Computed values

Ni8N (No. 225), (111) surface plane, 16.4 Å film by r2SCAN → calculated band gap 0.0 eV
MoSn2O6 (P42/mnm), (001) surface, 4.9 Å film by r2SCAN → calculated band gap 0.0 eV
AlAg2Ba, film with its surfaces parallel to the (11-20) planes, about 11 Å thick (on the ordered crystal's own axes) by HSE06 → calculated band gap 0.0 eV
NbNaK2Se4 (No. 121), (100) surface plane, 12.0 Å film by HISS → calculated band gap 2.8 eV
AlGa5P4As2 (No. 8), (010) surface plane, 17.5 Å film by HISS+SOC → calculated band gap 1.9 eV
Sn4PtIr (No. 123), (101) surface plane, 3.7 Å film by PBEsol → calculated band gap 0.0 eV
AuAg3Sb4Te4 (No. 8) by HSE06 (remark: doubtful: it relaxed to a cell whose proportions differ from the given one's by over 8%) → calculated band gap 0.0 eV
Fe5Co3PtNi (P4mm) by r2SCAN → calculated band gap 0.0 eV
Sn2Ti (No. 70), (010) surface plane, 7.3 Å film by GAM → calculated band gap 0.0 eV
TiY8 (No. 139), (100) surface plane, 10.4 Å film by PBEsol → calculated band gap 0.0 eV
MgCdTe2 (P4/mmm) by HSE06 → calculated band gap 0.0 eV
InCdSbSe, film with its surfaces parallel to the (11-20) planes, about 9 Å thick (on the ordered crystal's own axes), with P for the outermost Sb by PBEsol → calculated band gap 1.0 eV
BaNiSb (P213) by HSE06 → calculated band gap 0.0 eV
RaTe, (110) film, about 13 Å thick by HSE06 → calculated band gap 2.0 eV
Sc2ZrZn (P4/mmm), (110) surface, 4.5 Å film by HSE06 → calculated band gap 0.0 eV
AgMo3 (No. 65), (010) surface plane, 4.3 Å film by r2SCAN → calculated band gap 0.0 eV